Simulation summary

Compound; Space group; System; Functional; Result
alpha-GaGeTe; -; -; r²SCAN+rVV10; "calculated E_P at the smallest direct gap 1.00 eV; calculated energy of the absorption threshold above the fundamental gap 0.77 eV"
GaTeCl; Pnnm, orthorhombic; gap: HSE06, wavelength: 589, thickness: 500; r²SCAN+rVV10; calculated E_P at the smallest direct gap 6.39 eV
SiTe; Cmc2_1, orthorhombic; -; r²SCAN+rVV10; calculated E_P at the smallest direct gap 0.31 eV
LaTeF; P63/mmc; -; r²SCAN+rVV10; calculated E_P at the smallest direct gap 1.44 eV